{"formula": "amorphous InGaZnO₄ with a low mass density of 5.24 g cm⁻³", "case": "O atom (bonded to 1 In and 2 Ga; 3.22 Å from the defect) at an O vacancy holding one H (charge -1; as H on metal; the missing O was bonded to 1 In, 1 Ga and 1 Zn; nearest metals Zn at 1.6 Å, Ga at 2.1 Å, In at 2.7 Å, In at 3.6 Å and In at 3.7 Å)", "xc": "DFT-r2SCAN", "remark": "such values missed their lab check; a learned potential made the glass; metals trap two of the electrons, and in HSE06 such forms are almost never as stable as charge +1; includes a lasting rearrangement of the glass", "¹⁷O QCC (C_Q) [MHz]": -3.64, "EFG asymmetry parameter η": 0.73}